Computed values

HSE06 run on hexagonal lanthana, Cu at the La position, charge +2, spin 1, about C1 symmetry, nucleus: La with 7 O at 2.29 to 2.69 Å, 2.67 Å from the atom with the most spin (remark: a lower, rearranged state exists; the isotropic part lacks core polarization) finished: principal ¹³⁹La hyperfine value (smallest in size) = -19.9 MHz, principal ¹³⁹La hyperfine value (middle in size) = -20.0 MHz, principal ¹³⁹La hyperfine value (largest in size) = 28.0 MHz